Formula; Symmetry; System; Theory; Principal ¹⁴N hyperfine value (smallest in size) [MHz]; Principal ¹⁴N hyperfine value (middle in size) [MHz]; Principal ¹⁴N hyperfine value (largest in size) [MHz]; Core-polarization part of the isotropic ¹⁴N hyperfine coupling [MHz]
wurtzite aluminum nitride; P63mc; O–Hf complex (ON–HfAl), charge +1, spin 1/2, about C1 symmetry, nucleus: N with 4 Al at 1.88 to 1.90 Å, 3.61 Å from the atom with the most spin; HSE06 hybrid DFT; 23.1; 23.2; 29.4; -1.51
wurtzite gallium(III) nitride; P63mc; Ga-site Re (ReGa), charge +2, spin 1, about C3v symmetry, nucleus: N with 4 Ga at 1.93 to 1.96 Å, 4.95 Å from the atom with the most spin, mean of 3 alike; HSE06 hybrid DFT; 0.47; 0.48; 0.91; -0.09
β-Si3N4; P63/m; interstitial Ag, charge 0, spin 1/2, about C3h symmetry, nucleus: N with 3 Si at 1.73 to 1.74 Å, 5.98 Å from the atom with the most spin, mean of 6 alike; HSE06 hybrid DFT; 1.09; 1.10; 1.31; -0.02
boron nitride; F-43m; C–C complex (CN–CN), charge -1, spin 1/2, about C2v symmetry, nucleus: N with 4 B at 1.55 to 1.58 Å, 2.56 Å from the atom with the most spin, mean of 4 alike; HSE06 hybrid DFT; 0.93; 1.03; 3.23; -0.68